gaseous MnCl(CO)2⁻, quartet, anion of: dicarbonylchloromanganese
functional: ωB97M-V//ωB97X-D3(BJ)
remark: the doublet is spin-contaminated, so the true gap may differ much; a ground state's spin is unsure; spin-contaminated
relative electronic energy of the doublet state (quartet = 0): 0.33 eV

single gas-phase pair of neutral Sn and Sb atoms, state: lowest found, energy reference: free atoms
functional: scalar-relativistic r2SCAN
remark: not checked against measurements
pair interaction energy at an interatomic distance of 1.4 Å: 50.94 eV
pair interaction energy at an interatomic distance of 1.5 Å: 33.26 eV
pair interaction energy at an interatomic distance of 1.6 Å: 21.46 eV
pair interaction energy at an interatomic distance of 1.8 Å: 7.943 eV
pair interaction energy at an interatomic distance of 2 Å: 1.642 eV
pair interaction energy at an interatomic distance of 2.2 Å: -1.105 eV

Sn₄Sr in Cmcm, after r2SCAN structural relaxation, unit cell with a < c < b
functional: DFT (PBEsol)
(ρ₀λ)_a, constant mean free path: 11.0 ×10⁻¹⁶ Ω m²
b-axis ρ₀λ figure of merit in the constant-mean-free-path approximation: 16.4 ×10⁻¹⁶ Ω m²
(ρ₀λ)_c, constant mean free path: 16.5 ×10⁻¹⁶ Ω m²
ratio λ/⟨σ⟩ of mean free path to direction-averaged conductivity (constant λ): 14.1 ×10⁻¹⁶ Ω m²

Mn GB diffusion in fcc Cu (along the Σ3(111)[1-10] STGB)
functional: DFT (PBEsol)
remark: the same calculation in r2SCAN missed its lab check
solute segregation energy from the preferred site in bulk copper (negative for binding): 0.02 eV

water-solvated In(OH)F(H₂O)-OIn(OH)₂(H₂O), before any attack on the bond shown by the dash, its lowest tautomer has a proton moved
functional: B3LYP-D4/C-PCM
indium–oxygen separation along the bond to the leaving group: 2.131 Å

monoclinic HfO₂, space group P21/c, with Ca on 3.12% and Nb on 6.25% of cation sites, zero stress, one Hf₂₉Nb₂CaO₆₄ special quasirandom structure (SQS)
functional: DFT (r2SCAN)
⟨ε^S⟩, static relative permittivity: 18.6
smallest principal component of the clamped static dielectric tensor: 15.1
second-largest principal static permittivity at constant strain: 19.5
largest principal static εr at constant strain: 21.4

amorphous Ga-Zn mixed oxide with a molar Ga-to-Zn ratio of 1:1, Zn atom (bonded to 4 O; 3.00 Å from the defect) at interstitial H (charge -1; as H on metal; nearest metals Zn at 1.6 Å, Ga at 2.6 Å, Zn at 2.6 Å, Zn at 3.0 Å and Ga at 3.1 Å)
functional: HSE06 on r2SCAN geometries
remark: such values missed their lab check; a learned potential made the glass; usually not the lowest form at this charge; the sign means little, as η is near 1
QCC C_Q for Zn-67: 15.7 MHz

ZrC in Fm-3m, Cu on C's site
functional: RPBE on r2SCAN geometries
remark: not checked against measurements
Cu impurity formation energy, referenced to bulk Cu and diamond: 2.82 eV

the aqueous cleavage of the Si-O bond of SiF3-OAs(OH)2 (a cluster model of arsenic-doped oxide) by water (helped by H3PO4), 3 further explicit waters, etchant at 1 mol/L, associative path
functional: ωB97M-V/SMD//B3LYP-D4
remark: this method missed its lab check
electronic energy of the reactant complex relative to the isolated reactants: -37.6 kJ/mol
Eel(TS1, Si-O formation) − Eel(separated reactants): -37.2 kJ/mol
ΔE_elec of the first intermediate (adduct) vs. separated reactants: -54.3 kJ/mol
electronic energy of TS2 (H transfer) relative to the separated reactants: -23.4 kJ/mol
Eel(INT2, adduct) − Eel(separated reactants): -55.9 kJ/mol
electronic energy change from the separated reactants to transition state 3 (hydrogen transfer): -30.5 kJ/mol

gaseous bis(cyclopentadienyl)dimethylzirconium (ZrCp2Me2), C atom (bonded to 3 H and Zr; one of 2 alike), free molecule
functional: r2SCAN+rVV10
length of the shortest carbon–hydrogen bond: 1.09 Å
longest C–H bond: 1.10 Å
C–Zr bond length: 2.27 Å

gaseous MoCl5(NMe3), name: pentachloro(trimethylamine)molybdenum
functional: ωB97M-V//ωB97X-D3(BJ)
Mo(4d) character of the hole left by vertical ionisation: 61 %
Cl(3p) character of the hole left by vertical ionisation: 36 %
rms radius of the orbital vacated by ionization without geometry relaxation: 1.7 Å

the gas-phase dissociative electron attachment e⁻ + Si2H6 → Si2H5⁻ + H
functional: ωB97M-V//ωB97X-D3(BJ)
remark: not checked against measurements
thermochemical threshold Eth(0 K): 1.91 eV

single gas-phase pair of neutral As and Re atoms, lowest-energy state found, μ > 0 for Re(δ+) polarity
functional: scalar-relativistic r2SCAN
dipole moment μ at an interatomic distance of 1.4 Å: -0.46 D
dipole moment μ at an interatomic distance of 1.5 Å: 0.06 D
dipole moment μ at an interatomic distance of 1.6 Å: 0.43 D
dipole moment μ at an interatomic distance of 1.8 Å: 0.89 D
dipole moment μ at an interatomic distance of 2 Å: 1.04 D
dipole moment μ at an interatomic distance of 2.2 Å: 1.16 D

dissociation of adsorbed SiCl₂I₂ into SiClI₂* and Cl* on Si-terminated NbSi₂(10-12)
functional: RPBE//rev-vdW-DF2
remark: only an estimate, as no saddle converged
ETS − E(gas-phase reactant): 0.61 eV

SnHf in P2₁3, r2SCAN lattice parameters and atomic positions
functional: r2SCAN with spin–orbit coupling
remark: the lattice has imaginary phonons at 295 K in one or more functionals
vF (Fermi-surface average): 3.42 ×10⁵ m/s

α-quartz SiO2 in P3221, P on Si's site next to interstitial H, charge 0, C1 symmetry, local vibrational mode: the 2nd highest of 6, a bend or wag of H across its bond to P
functional: DFT (r2SCAN)
ν_harm: 1438 cm⁻¹
harmonic LVM frequency with one ¹⁶O located 1.60 Å from the defect P replaced by ¹⁸O: 1434 cm⁻¹